| Crystal | Space group | Theory | Efficiency of an ideal solar cell 0.5 μm thick by direct absorption [%] |
|---|---|---|---|
| K₂RhS₂ | Immm | r2SCAN shifted to the HSE06 gap | 30.4 |
| Rb2RhF8 | C2/m | r2SCAN shifted to the HSE06 gap | 5.3 |
| C₂₀H₁₂F₄N₂ | P2₁/c | r2SCAN+rVV10 shifted to the HSE06 gap | 2.3 |
| K₄GdNp₃O₁₂ | Im3̄m | r2SCAN shifted to the HSE06 gap | 6.4 |